compound, symmetry, system, theory, remark, result
NiCoRh6, "Pmma, No. 51", 2/2 superlattice, PBEsol, -, DOS spin polarization near EF 1.13 %
Bi2Fe2Sr2N, "C2/m, No. 12", -, HSE06, not the ground state, DOS spin polarization near EF 3.85 %; maximum local spin moment 2.896 μ_B
FeMnW2V4, "Pmm2, No. 25", -, r2SCAN, doubtful, DOS spin polarization near EF 10.42 %; maximum local spin moment 2.579 μ_B